Calculated properties

According to HSE12, C6H9N3S2 (P21) (+1.2% biaxial strain in the (001) plane) has a computed bandgap of 3.23 eV.
According to r²SCAN, IrPTe (Pmn21) has a computed bandgap of 0.48 eV.
According to HSE, tetragonal Rb₂GeBr₂I₂ (I4/mmm, no. 139) (-1% biaxial strain in the (001) plane) has a computed bandgap of 1.67 eV.
According to HSE06+D3, CuC6F5 (Cmcm) has a computed bandgap of 3.75 eV.